First-principles data

LaRu2As2 [I4/mmm] by PBE, from the elastic constants → longitudinal sound velocity vl (polycrystalline average) 4.50 km/s, vt (polycrystal) 2.48 km/s, ΘD (elastic) 298 K
ordered W0.5Mo0.5Cl3 [Fm-3m] by r²SCAN+rVV10 → volume 28.2 Å³ per atom
CsTaF6 [R-3] by r²SCAN+rVV10 → volume 17.1 Å³ per atom
V2NH [I41/amd] by r2SCAN → G 159 GPa, E 396 GPa